## MoPt2 [Immm], (013) surface
r2SCAN+rVV10 results
work function: 5.16 eV

## Y4Se7(001) surface [P-42m, No. 111]
r2SCAN+rVV10 results
surface energy: 0.61 J/m2

## Ta5Ge3 [I4/mcm], (211) surface
r2SCAN results
work function: 4.33 eV

## ZnInAsSe [Pmn21, No. 31]
r2SCAN+rVV10 results
shear modulus: 28 GPa
Young's modulus: 74 GPa

## Sc4IrIn3 [P4/mmm, No. 123]
r2SCAN results
volume: 20.9 Å³/atom

## Sr2ZnSi2O7 [P-421m]
Slack's formula on r2SCAN's elastic constants results
lattice thermal conductivity at 300 K by Slack's formula: 3.5 W/(m K)

## LuMg2Ir [Cmcm, No. 63]
the bands' velocities (r2SCAN, with PBEsol's spin-orbit correction) results
plasma energy in r2SCAN, with any correction for spin-orbit coupling: 4.02 eV

## Pb5Zr2Ti3O15 [Pmm2, No. 25]
r2SCAN results
volume: 13.7 Å³/atom

## GaAl2N3 [Cm, No. 8]
DD-r2SCANH with spin-orbit coupling results
excess of the least direct gap over the band gap by DD-r2SCANH: 0.00 eV

## Mg2ZnS3 [Cc]
r2SCAN+rVV10 results
density: 2.71 g/cm³
energy above competing phases: 50 meV/atom
cohesive energy: 3.83 eV/atom

## AgCuZnSnSe4 [I-4]
r2SCAN+rVV10 results
lattice thermal conductivity along a at 300 K by the Boltzmann equation in r2SCAN: 1.90 W/(m K)
lattice thermal conductivity along b at 300 K by the Boltzmann equation in r2SCAN: 1.90 W/(m K)
lattice thermal conductivity along c at 300 K by the Boltzmann equation in r2SCAN: 1.84 W/(m K)
free path beyond which half of the heat is carried at 300 K by the Boltzmann equation in r2SCAN: 63.8 nm
mean lattice thermal conductivity with one isotope of each element at 300 K by the Boltzmann equation in r2SCAN: 1.89 W/(m K)
share of the heat-carrying phonons' scattering that is by four-phonon collisions in r2SCAN with dispersion forces at 300 K: 28.6 %

## Sc5Mg4 [I4/mmm, No. 139]
PBEsol results
bulk modulus: 48 GPa

## ZnAl2GeN4 [I-42m, No. 121]
G₀W₀@r2SCAN, with spin-orbit coupling where it matters, averaged at 300 K, over all directions results
mean hole mass by G0W0: 1.14 mₑ

## AgGeSiP3 [Cc, No. 9]
r2SCAN+rVV10 results
bulk modulus: 89 GPa

## TiVGaC [P63mc]
r2SCAN results
net moment: 0.00 μB/atom

## Ba4GeP4 [P-43n, No. 218]
r2SCAN+rVV10 results
bulk modulus: 45 GPa

## AgZnGaS3 [I-42d, No. 122]
r2SCAN results
volume: 20.8 Å³/atom

## Ag2Ga2TeSe3 [C2, No. 5], temperature: 600, bands: hse06, carriers: holes, doping: 19
AMSET without the carriers' screening of phonons (r2SCAN's bands fitted to HSE06's, without spin-orbit coupling) results
mobility of holes at 600 K by AMSET: 17 cm²/(V s)
mobility of holes at 600 K by AMSET along the second-best axis: 15 cm²/(V s)
share of polar phonons in the pure crystal's scattering of holes at 600 K: 92 %
rate at which polar phonons scatter holes in the pure crystal at 600 K: 124.4 per ps
mobility with 10¹⁹ holes per cm³ at 600 K by AMSET: 13 cm²/(V s)
conductivity with 10¹⁹ holes per cm³ at 600 K by AMSET: 21 S/cm

## Li2AgIn [F-43m, No. 216]
r2SCAN results
phonon-limited resistivity at 300 K: 8.0 μΩ cm

## Sc2SbTe [R-3m, No. 166]
Meep, on r2SCAN results
wire-grid extinction ratio at 365 nm: 24.6 dB
wire-grid transmittance at 365 nm: 66 %

## K2SeS2 [Cmc21, No. 36]
r2SCAN results
electronic permittivity: 4.57

## K3AuTe [Cmcm, No. 63]
r2SCAN results
density: 3.68 g/cm³
energy above competing phases: 46 meV/atom
cohesive energy: 2.47 eV/atom

## ScTiN2 [R-3m, No. 166], spin-orbit: if heavy
phonons alone in r2SCAN, at 300 K results
phonon-limited resistivity at 300 K: 15.26 μΩ cm
mean free path of electrons at 300 K in r2SCAN, with any correction for spin-orbit coupling: 6.8 nm

## orthorhombic perovskite CaMnO3(121) surface
r2SCAN+U+rVV10 results
surface energy: 1.61 J/m2